Simulation summary

NbOI2 [C2]
functional: r2SCAN+rVV10 and r2SCAN
remark: signs depend on the cell's orientation
piezoelectric strain coefficient (d34): 4.2 pC/N
piezoelectric strain coefficient (d36): -1.2 pC/N

CuGe2P3 [Cc]
functional: r2SCAN meta-GGA
remark: signs depend on the cell's orientation
piezoelectric strain coefficient (d31): 0.5 pC/N
piezoelectric strain coefficient (d32): 0.8 pC/N
piezoelectric strain coefficient (d33): -2.0 pC/N
piezoelectric strain coefficient (d35): 0.8 pC/N

PtF4 [Fdd2]
functional: r2SCAN meta-GGA
remark: signs depend on the cell's orientation
piezoelectric strain coefficient (d15): -6.5 pC/N
piezoelectric strain coefficient (d24): -3.9 pC/N
piezoelectric strain coefficient (d31): -2.0 pC/N
piezoelectric strain coefficient (d32): -0.8 pC/N
piezoelectric strain coefficient (d33): -5.9 pC/N

HfSnTe4 [Cmc21]
functional: r2SCAN+rVV10 and r2SCAN
remark: signs depend on the cell's orientation
piezoelectric strain coefficient (d15): 2.5 pC/N
piezoelectric strain coefficient (d24): 18.0 pC/N
piezoelectric strain coefficient (d31): -0.6 pC/N
piezoelectric strain coefficient (d32): 4.0 pC/N
piezoelectric strain coefficient (d33): 1.8 pC/N

BaCu2SnSeS3 [P1]
functional: r2SCAN+rVV10 and r2SCAN
remark: signs depend on the cell's orientation
piezoelectric strain coefficient (d21): 3.4 pC/N
piezoelectric strain coefficient (d22): -4.8 pC/N
piezoelectric strain coefficient (d23): 2.1 pC/N
piezoelectric strain coefficient (d24): -8.8 pC/N
piezoelectric strain coefficient (d25): 0.2 pC/N
piezoelectric strain coefficient (d26): 5.2 pC/N

ZnNi2AsO6 [P1]
functional: r2SCAN+U and HSE06
remark: signs depend on the cell's orientation
piezoelectric strain coefficient (d31): -1.3 pC/N
piezoelectric strain coefficient (d32): -1.8 pC/N
piezoelectric strain coefficient (d33): -0.3 pC/N
piezoelectric strain coefficient (d34): -3.5 pC/N
piezoelectric strain coefficient (d35): -0.6 pC/N
piezoelectric strain coefficient (d36): -0.1 pC/N

MgAl2Te4 [I-42m]
functional: r2SCAN+rVV10 and r2SCAN
remark: signs depend on the cell's orientation
piezoelectric strain coefficient (d14): -5.3 pC/N
piezoelectric strain coefficient (d36): -3.9 pC/N

Sb2O2(SO4) [P21212]
functional: r2SCAN+rVV10 and r2SCAN
remark: signs depend on the cell's orientation
piezoelectric strain coefficient (d14): 4.3 pC/N
piezoelectric strain coefficient (d25): -16.8 pC/N
piezoelectric strain coefficient (d36): -8.1 pC/N

wurtz-kesterite Li2ZnSnSe4
functional: r2SCAN meta-GGA
remark: signs depend on the cell's orientation
piezoelectric strain coefficient (d11): -3.7 pC/N
piezoelectric strain coefficient (d12): 1.5 pC/N
piezoelectric strain coefficient (d13): 3.1 pC/N
piezoelectric strain coefficient (d15): -1.0 pC/N
piezoelectric strain coefficient (d24): 1.0 pC/N
piezoelectric strain coefficient (d26): 7.7 pC/N

Ca4SmO(BO3)3 [Cm]
functional: r2SCAN meta-GGA
remark: signs depend on the cell's orientation
piezoelectric strain coefficient (d31): 3.1 pC/N
piezoelectric strain coefficient (d32): 3.2 pC/N
piezoelectric strain coefficient (d33): -3.8 pC/N
piezoelectric strain coefficient (d35): -0.7 pC/N

FeW3(PO4)6 [P1]
functional: r2SCAN+U and HSE06
remark: signs depend on the cell's orientation
piezoelectric strain coefficient (d21): 1.3 pC/N
piezoelectric strain coefficient (d22): 0.4 pC/N
piezoelectric strain coefficient (d23): -2.8 pC/N
piezoelectric strain coefficient (d24): -2.0 pC/N
piezoelectric strain coefficient (d25): -1.9 pC/N
piezoelectric strain coefficient (d26): 1.6 pC/N

Rb2V3O8 [P4bm]
functional: r2SCAN+U and HSE06
remark: signs depend on the cell's orientation
piezoelectric strain coefficient (d15): 25.5 pC/N
piezoelectric strain coefficient (d31): -0.6 pC/N
piezoelectric strain coefficient (d33): 9.3 pC/N

Sr3Fe3SbSi2O14 [P321]
functional: r2SCAN+U and HSE06
remark: signs depend on the cell's orientation
piezoelectric strain coefficient (d11): -10.6 pC/N
piezoelectric strain coefficient (d14): -4.5 pC/N

B2S2O9 [C2]
functional: r2SCAN+rVV10 and r2SCAN
remark: signs depend on the cell's orientation
piezoelectric strain coefficient (d34): -3.0 pC/N
piezoelectric strain coefficient (d36): -1.3 pC/N

FeV(P2O7)2 [P1]
functional: r2SCAN+U and HSE06
remark: signs depend on the cell's orientation
piezoelectric strain coefficient (d31): -1.4 pC/N
piezoelectric strain coefficient (d32): 0.0 pC/N
piezoelectric strain coefficient (d33): -0.5 pC/N
piezoelectric strain coefficient (d34): 1.7 pC/N
piezoelectric strain coefficient (d35): -0.5 pC/N
piezoelectric strain coefficient (d36): 3.3 pC/N

Sr4BiSbO [I4mm]
functional: r2SCAN+rVV10 and r2SCAN
remark: signs depend on the cell's orientation
piezoelectric strain coefficient (d15): 0.4 pC/N
piezoelectric strain coefficient (d31): -5.6 pC/N
piezoelectric strain coefficient (d33): 24.1 pC/N